First-principles data

* cubic gallium arsenide (F-43m, #216), 1/2[1-10](110) slip: PBEsol on r²SCAN geometries (remark: not checked against measurements) unstable stacking fault energy (also relaxed sideways) 1284 mJ/m²
* Pt (Fm-3m), slip by 1/2[1-10] on (110): LDA on r²SCAN geometries (remark: not checked against measurements) unstable stacking fault energy (relaxed only along the normal) 711 mJ/m²
* cubic silver (Fm-3m, #225), 1/6[11-2](111) slip, 2% in-plane biaxial compression: PBEsol on r²SCAN geometries (remark: not checked against measurements) unstable stacking fault energy (relaxed only along the normal) 106 mJ/m², fault energy after the whole slip (relaxed only along the normal) 20.7 mJ/m²
* cubic aluminum (Fm-3m, #225), 1/6[11-2](111) slip, ε_⊥ = +3% (tension positive), energies as enthalpies at the resulting constant normal stress: DFT (r2SCAN) (remark: not checked against measurements) unstable stacking fault energy (relaxed only along the normal) 179 mJ/m², fraction of the slip at the energy's maximum (relaxed only along the normal) 0.63, greatest restoring stress (relaxed only along the normal) 2.76 GPa, fault energy after the whole slip (relaxed only along the normal) 135 mJ/m²
* ZnSe (F-43m), slip by 1/2[1-10] on (111), in the shuffle set: PBEsol on r²SCAN geometries (remark: not checked against measurements) unstable stacking fault energy (relaxed only along the normal) 807 mJ/m²
* cubic indium phosphide (F-43m, #216), 1/2[1-10](111) slip, glide-type plane, not shuffle: LDA on r²SCAN geometries (remark: not checked against measurements) unstable stacking fault energy (relaxed only along the normal) 3265 mJ/m²
* ZnO (P63mc), slip by 1/3[-12-10] on (10-10), between atomic planes 1.86 Å apart, under 2% compressive biaxial strain in the plane: PBEsol on r²SCAN geometries (remark: not checked against measurements) unstable stacking fault energy (relaxed only along the normal) 935 mJ/m²
* ZnS (F-43m), slip by 1/2[110] on (001), between atomic planes 1.35 Å apart: DFT (r2SCAN) (remark: not checked against measurements) unstable stacking fault energy (relaxed only along the normal) 1988 mJ/m², fraction of the slip at the energy's maximum (relaxed only along the normal) 0.5, greatest restoring stress (relaxed only along the normal) 17.66 GPa
* cubic nickel monoaluminide (Pm-3m, #221), 1/2[1-11](110) slip, 2% in-plane biaxial compression: PBEsol on r²SCAN geometries (remark: not checked against measurements) unstable stacking fault energy (also relaxed sideways) 762 mJ/m²
* cubic trinickel silicide (Pm-3m, #221), 1/2[110](001) slip, interlayer distance across the slip plane: 1.73 Å: DFT (r2SCAN) (remark: not checked against measurements; a lower, probably false magnetic state was set aside) unstable stacking fault energy (relaxed only along the normal) 1638 mJ/m², fraction of the slip at the energy's maximum (relaxed only along the normal) 0.58, fault energy after the whole slip (relaxed only along the normal) 608 mJ/m²
* cubic gallium phosphide (F-43m, #216), 1/2[1-10](111) slip, on the shuffle plane, slip plane stretched equibiaxially by 2%: HSE06 on r²SCAN geometries (remark: not checked against measurements) unstable stacking fault energy (relaxed only along the normal) 1617 mJ/m²
* cubic germanium (Fd-3m, #227), 1/6[11-2](111) slip, glide-type plane, not shuffle: DFT (r2SCAN) (remark: not checked against measurements) unstable stacking fault energy (relaxed only along the normal) 1656 mJ/m², fraction of the slip at the energy's maximum (relaxed only along the normal) 0.5, greatest restoring stress (relaxed only along the normal) 22.69 GPa, fault energy after the whole slip (relaxed only along the normal) 77.7 mJ/m²
* ZnTe (F-43m), slip by 1/6[11-2] on (111), in the glide set, with 10×10²⁰ free holes per cm³: PBEsol on r²SCAN geometries (remark: not checked against measurements) unstable stacking fault energy (relaxed only along the normal) 555 mJ/m², fault energy after the whole slip (relaxed only along the normal) 21.0 mJ/m²
* tetragonal titanium aluminide (P4/mmm, #123), 1/2[1-10](111) slip, ε_⊥ = +3% (tension positive), energies as enthalpies at the resulting constant normal stress: LDA on r²SCAN geometries (remark: not checked against measurements) unstable stacking fault energy (also relaxed sideways) 504 mJ/m²
* cubic scandium trialuminide (Pm-3m, #221), 1/6[11-2](111) slip, interplanar spacing at the slip plane 2.34 Å, 2% biaxial tensile strain in the slip plane: LDA on r²SCAN geometries (remark: not checked against measurements) unstable stacking fault energy (relaxed only along the normal) 614 mJ/m², fault energy after the whole slip (relaxed only along the normal) 574 mJ/m²
* cubic carbon (Fd-3m, #227), 1/2[1-10](111) slip, shuffle-type slip plane: LDA on r²SCAN geometries (remark: not checked against measurements) unstable stacking fault energy (relaxed only along the normal) 10034 mJ/m²
* cubic ruthenium aluminide (Pm-3m, #221), 1/2[1-11](110) slip, normal strain of −3% across the plane (negative = compressive), σ_⊥ held at the resulting value and its work included: PBEsol on r²SCAN geometries (remark: not checked against measurements) unstable stacking fault energy (relaxed only along the normal) 1330 mJ/m², fault energy after the whole slip (relaxed only along the normal) 908 mJ/m²
* orthorhombic nickel germanide (Pnma, #62), slip on (010) with slip vector [100], 1.72 Å gap between the atomic planes sheared past each other, unit cell with b < a < c: LDA on r²SCAN geometries (remark: not checked against measurements) unstable stacking fault energy (relaxed only along the normal) 1850 mJ/m²
* cubic aluminum arsenide (F-43m, #216), 1/6[11-2](111) slip, glide set, n = 2×10²⁰ cm⁻³: DFT (r2SCAN) (remark: not checked against measurements) unstable stacking fault energy (relaxed only along the normal) 1339 mJ/m², fraction of the slip at the energy's maximum (relaxed only along the normal) 0.5, greatest restoring stress (relaxed only along the normal) 18.80 GPa, fault energy after the whole slip (relaxed only along the normal) 32.6 mJ/m²
* hexagonal zinc (P6_3/mmc, #194), 1/3[2-1-10](0001) slip: PBEsol on r²SCAN geometries (remark: not checked against measurements) unstable stacking fault energy (relaxed only along the normal) 316 mJ/m²
* cubic indium arsenide (F-43m, #216), 1/2[1-10](111) slip, shuffle-type slip, 2×10²⁰ h⁺/cm³ of free carriers: HSE06 on r²SCAN geometries (remark: not checked against measurements; the cell has little or no gap) unstable stacking fault energy (relaxed only along the normal) 901 mJ/m²
* SiC (P63mc), slip by 1/3[2-1-10] on (0001), 4H polytype, in the shuffle set, under 2% compressive biaxial strain in the plane: DFT (r2SCAN) (remark: not checked against measurements) unstable stacking fault energy (also relaxed sideways) 3941 mJ/m², fraction of the slip at the energy's maximum (also relaxed sideways) 0.5
* HfN (Fm-3m), slip by 1/2[1-10] on (110), under 2% compressive biaxial strain in the plane: PBEsol on r²SCAN geometries (remark: not checked against measurements) unstable stacking fault energy (relaxed only along the normal) 1500 mJ/m²
* cubic ruthenium (Fm-3m, #225), 1/2[1-10](110) slip: RPBE on r²SCAN geometries (remark: not checked against measurements) unstable stacking fault energy (relaxed only along the normal) 1325 mJ/m²